r2SCAN gives a disordered solid solution of Y0.5Ga1.5Se3 in Cc, No. 9 (remark: The cell didn't keep the structure that is given, since its atoms moved up to 1.9 Å from their sites, so its values are those of a distorted form) a volume per atom of 27.3 Å³/atom.